Calculated properties

B2GP-PLYP-D3(BJ)//ωB97X-D3(BJ) run on dissociative electron capture by gaseous AuCl3 to give AuCl2 + Cl⁻ (remark: not checked against measurements) finished: 0 K thermochemical threshold energy = -2.22 eV
r2SCAN + spin-orbit coupling + Boltzmann transport run on rhodium monotelluride (RhTe) (P63/mmc) (remark: the same calculation in r2SCAN missed its lab check) finished: phonon-limited electrical resistivity along a at 373 K = 37.4 micro-ohm cm, c-axis phonon-limited resistivity at 373 K = 31.7 micro-ohm cm, directionally averaged electron-phonon resistivity at 373 K = 35.3 micro-ohm cm
LAK on r2SCAN geometries run on a-InGaZnO (In:Ga:Zn = 4:2:3), O atom (bonded to 2 In and 1 Ga; 3.11 Å from the defect) at an O vacancy holding two H (charge +2; as one H on metal and a hydroxyl; the missing O was bonded to 2 In and 2 Ga; nearest metals Ga at 1.8 Å, Ga at 2.2 Å, In at 2.4 Å, In at 2.5 Å and Zn at 3.5 Å) (remark: such values missed their lab check; a learned potential made the glass; the sign means little, as η is near 1) finished: oxygen-17 quadrupolar coupling C_Q = -2.26 MHz
PBEsol + harmonic transition-state theory on rescaled r2SCAN geometries and vibrations run on Rh (Fm-3m), H migration by the interstitial mechanism, no tunneling, under 1 bar of H2, as if the solution stayed dilute and no compound formed (remark: the same calculation in r2SCAN missed its lab check on activation energies) finished: log₁₀[Φ/(atoms m⁻¹ s⁻¹)] at 100 °C = 11.4, log₁₀[Φ/(atoms m⁻¹ s⁻¹)] at 400 °C = 15.0, log₁₀[Φ/(atoms m⁻¹ s⁻¹)] at 800 °C = 16.6
r2SCAN + Boltzmann transport with a constant relaxation time run on BaRh2Ge2 (I4/mmm), cell and coordinates from the r²SCAN meta-GGA (remark: this method missed its lab check on Hall coefficients for a constant mean free path; the mean Hall coefficient's sign depends on the scattering that is assumed) finished: weak-field ordinary Hall coefficient at 295 K with the magnetic field along the a axis = 10.8 ×10⁻¹⁰ m³/C, low-field ordinary Hall coefficient RH at 295 K for B ∥ c = -12.6 ×10⁻¹⁰ m³/C, directional mean of the ordinary Hall coefficient for ωcτ ≪ 1 at 295 K (RH < 0 for electrons) = 3.00 ×10⁻¹⁰ m³/C
PBEsol ΔSCF on r2SCAN+rVV10 geometries run on clean Mo(110), C atom (bonded to 3 H and N; one of 2 alike) of intact adsorbed HNMe2, adsorption density 0.89 nm⁻² (remark: not checked against measurements) finished: core-level C 1s binding-energy shift (relative to C bonded to 3 H and N in gaseous HNMe2, after adding the adsorbate-free surface's work function) = -0.93 eV
PBE0-D3(BJ)/SMD//B3LYP-D4 run on the aqueous cleavage of the Ge-Ge bond of GeH(GeH3)2-GeH3 (a cluster model of germanium) by HF, 3 further explicit waters, etchant at 1 mol/L, direct path with no adduct (remark: this method missed its lab check; ωB97M-V's barriers for Ge and SiGe are far above those from measured etch rates) finished: activation free energy at 25 °C (largest rise from the reactants or any earlier minimum) = 169.9 kJ mol⁻¹, common logarithm of the transition-state theory (TST) rate per bond per second in 1 molar etchant at 25 °C = -17.0
ωB97M-V//PBE0-D3(BJ) run on gas-phase reaction Si(CF3)(OMe)3 → Si(OMe)3 + CF3 finished: bond-breaking enthalpy at 298 K = 404.9 kJ mol⁻¹, ΔG (298 K, 1 bar) = 348 kJ mol⁻¹, ΔG (500 K, 1 bar) = 309 kJ mol⁻¹, ΔG (700 K, 1 bar) = 270 kJ mol⁻¹
r2SCAN+rVV10 run on B1-phase AlN with Hf occupying 6.25% of the cation sites and 2.08% of the cation sites vacant for charge compensation, zero stress, one Al44Hf3N48 special quasirandom structure (SQS) finished: Bader charge of Hf (average) = 2.41 e, Bader charge of Al (average) = 2.54 e, Bader charge of N (average) = -2.48 e
HSE06 ΔSCF on r2SCAN+rVV10 geometries run on bare GaN (10-10) substrate, Cl atom (in BCl2; bonded to B; one of 2 alike) of reacted BCl3 (split into BCl2 (on N) and Cl (on Ga)), adsorption density 1.01 nm⁻² (remark: its lab check passed, but had no case like this; other products may be lower) finished: binding energy Eb of the chlorine 2p3/2 level with respect to the vacuum level of the surface without adsorbates (calibrated to one measured line) = 205.69 eV
LAK on r2SCAN geometries run on non-crystalline InGaZnO4 formed by cooling at 270 kelvin per picosecond, O atom (neighbours In at 2.10 Å (which has 4 O), In at 2.15 Å (5 O), In at 2.18 Å (5 O), Zn at 2.38 Å (5 O); 2.52 Å from the defect) at interstitial H (charge 0; as H on metal; nearest metals Zn at 1.8 Å, In at 2.1 Å, In at 2.7 Å, Ga at 3.2 Å and In at 3.5 Å) (remark: a learned potential made the glass; the structure isn't a minimum in HSE06; this form is never the stable one in HSE06) finished: s-like net spin within the atom's PAW radius = 0.003 electrons, spin-up minus spin-down p occupancy of the atom's PAW sphere = 0.118 electrons
r2SCAN run on a-InGaZnO (In:Ga:Zn = 3:2:1), Ga atom (neighbours O at 1.83, 1.83, 1.86 and 1.93 Å; nearest metal In at 2.95 Å; 4.88 Å from the defect) at an O vacancy (charge +1; the missing O was bonded to 1 In, 1 Ga and 1 Zn; nearest metals In at 2.2 Å, Ga at 2.5 Å, Zn at 2.6 Å, Zn at 2.7 Å and In at 3.4 Å) (remark: not checked against measurements; a learned potential made the glass; it may ionize in a larger cell; this method's Ga and In couplings were 30 to 70% too small in two measured radicals; the isotropic part lacks core polarization; this form is never the stable one in HSE06) finished: A_iso(⁶⁹Ga) = 149 MHz, smallest-magnitude principal value of the ⁶⁹Ga hyperfine tensor = 147 MHz, gallium-69 principal hyperfine parameter A of intermediate magnitude = 147 MHz, largest-magnitude principal value of the ⁶⁹Ga hyperfine tensor = 154 MHz
r2SCAN+rVV10 run on polar orthorhombic (Pca21) Hf0.5Zr0.5O2 with Gd on 12.5% of the cation sites and compensating vacancies on 3.12% of the O sites, (111) film at -2% biaxial strain, one quasi-random Hf14Zr14Gd4O62 cell, single domain, axis 1 the long one and 3 along the polarization as counted from fluorite (remark: not checked against measurements) finished: elastic stiffness C44 = 78 GPa, elastic stiffness C55 = 76 GPa, elastic stiffness C66 = 103 GPa
PBEsol on r2SCAN geometries run on one additional Cu atom in an amorphous SiOₓ network with x = 1.5, charge state q = +1, arithmetic mean over cells (remark: not checked against measurements; the glass is a bond-switching model) finished: overall barrier to travel 10 Å from the most stable position = 0.83 eV
HSE06 run on rutile tin(IV) oxide (P42/mnm), silicon atom occupying a tin lattice site, charge +1, spin 1/2, about C2v symmetry, nucleus: Sn with 6 O at 2.05 to 2.12 Å, 3.64 Å from the atom with the most spin, mean of 2 alike (remark: the isotropic part lacks core polarization) finished: Fermi contact term of the ¹¹⁹Sn hyperfine interaction = 15.8 MHz, axial component b of the tin-119 hyperfine tensor (A∥ = A_iso + 2b) = -0.51 MHz
transition-state theory on optB88-vdW//r2SCAN+rVV10 run on Si(110):H with one Si–H bond per top-layer atom, reaction Si-H* + SiH3Me → Si-SiH2Me* + H2 (SiH3Me = methylsilane), at a gas pressure of 10 Pa, in a 1.25 nm² simulation cell (remark: r2SCAN+rVV10 missed its lab check on sticking probabilities; a lower path may exist) finished: log₁₀ of the net reaction rate per surface site (s⁻¹) at 150 °C, side reactions ignored = -25.1, log₁₀ of the net reaction rate per surface site (s⁻¹) at 250 °C, side reactions ignored = -20.0, log₁₀ of the net reaction rate per surface site (s⁻¹) at 350 °C, side reactions ignored = -16.5, log₁₀ of the net reaction rate per surface site (s⁻¹) at 450 °C, side reactions ignored = -13.9